Simulation summary

| formula | space group | case | functional | WF [eV] |
|---|---|---|---|---|
| orthorhombic Ni3Ti2 | Cmcm, No. 63 | (001)-oriented surface, 8.5 Å thick film | LDA | 4.03 |